{"compound": "Ru2ZrSn", "space_group": "Fm-3m, cubic", "method": "r²SCAN", "density [g/cm^3]": 10.28, "cohesion energy [eV/atom]": 6.04, "D(EF) [per eV per atom]": 0.021}
{"compound": "CsTl2CuTiTe4", "space_group": "P212121, orthorhombic", "system": "temperature: 300", "method": "Boltzmann equation in PET-MAD, on a structure that the potential relaxed and DFT didn't", "ratio of coherences' conductivity κC to total lattice thermal conductivity at room temperature (Boltzmann equation, machine-learned force field) [%]": 50.14, "4-phonon scattering normalised by total scattering for heat-transporting modes at room temperature (phonon Boltzmann equation, MLFF) [%]": 15.8, "cutoff MFP giving half of the total lattice thermal conductivity at room temperature by the BTE with a machine-learned force field [nm]": 8.5, "lattice thermal conductivity along the a axis at room temperature from the Boltzmann transport equation with a machine learning interatomic potential [W/(m K)]": 0.16, "lattice thermal conductivity κb at room temperature from BTE calculations with an ML potential [W/(m K)]": 0.24, "phonon thermal conductivity along the c axis at room temperature from the BTE with an ML potential [W/(m K)]": 0.17}